Simulation summary

compound  space group  system  theory  remark  result
4H-SiC  -  Mn substituting for Si (Mn_{Si}), at the k site of Si, total magnetic moment 3 μ_B for q = 0 and 4 μ_B for q = -1  HISS  from an extrapolated curve; such barriers missed their lab check, and real ones can be far lower  E_b,n (classical, CC diagram, q = 0 before capture) 1.79 eV; height of the crossing point above the initial-state minimum in the configuration coordinate diagram, hole capture at q = -1 1.34 eV
baddeleyite-type HfO2  -  N at an interstitial site (N_{i}), spin state with total moment 1 μB for defect charge +2 and 0 μB for defect charge +1  HISS  the host also self-traps holes; such barriers missed their lab check, and real ones can be far lower  height of the crossing point above the initial-state minimum in the configuration coordinate diagram, hole capture at q = +1 0.08 eV; ΔE_b for h⁺ capture (Marcus), initial charge state +1 0.04 eV
β-Si3N4  P63/m  Ir at an interstitial site (Ir_{i}), spin state with total moment 1 μB for defect charge +2 and 2 μB for defect charge +1  HISS  the carrier changes its orbital on the way; from an extrapolated curve; such barriers missed their lab check, and real ones can be far lower  height of the crossing point above the initial-state minimum in the configuration coordinate diagram, hole capture at q = +1 0.11 eV
Si  -  Ge-vacancy complex (V_{Si}–Ge_{Si}), spin state with total moment 0 μB for defect charge +2 and 1 μB for defect charge +1  HISS  such barriers missed their lab check, and real ones can be far lower  height of the crossing point above the initial-state minimum in the configuration coordinate diagram, hole capture at q = +1 0.02 eV; ΔE_b for h⁺ capture (Marcus), initial charge state +1 0.01 eV
beta-Ga2O3  C2/m  vacancy of O next to interstitial H, on the O site with 3 Ga neighbours at a mean 1.91 Å, net spin 1 μB at charge +2 and 0 μB at charge +1, in a metastable form at charge +2  HSE06 hybrid DFT  one charge is never the lowest (negative U); the pair isn't bound at some charges; such barriers missed their lab check, and real ones can be far lower  E_b,n (classical, CC diagram, q = +2 before capture) 0.84 eV
GaN  -  Mo at an interstitial site (Mo_{i}), μ_tot(q = +4) = 2 μB, μ_tot(q = +3) = 3 μB, q = +4 in a metastable atomic configuration  r2SCAN meta-GGA  one charge would lose its carrier to a band; from an extrapolated curve; such barriers missed their lab check, and real ones can be far lower  E_b,n (classical, CC diagram, q = +4 before capture) 0.84 eV
ZnGaInO4  P2/m  pair made of an O vacancy and a Ga-on-Zn antisite defect (V_{O}–Ga_{Zn}), ordered-cation cell, O site, neighbours 3 In + 1 Zn, d_avg = 2.12 Å, M = 1 μB (q = +2), M = 0 μB (q = +1), metastable at q = +1  r2SCAN meta-GGA  one charge is never the lowest (negative U); the pair isn't bound at some charges; one vibration describes it poorly; from an extrapolated curve; such barriers missed their lab check, and real ones can be far lower  E_b,n (classical, CC diagram, q = +2 before capture) 0.04 eV; Marcus barrier height for electron trapping at the defect with charge +2 0.05 eV; ΔE_b for h⁺ capture (Marcus), initial charge state +1 0.00 eV